Formula	Symmetry	Functional	Average volume per atom [Å³ per atom]
ZrNb₄VN₆	P3m1	PBEsol	10.4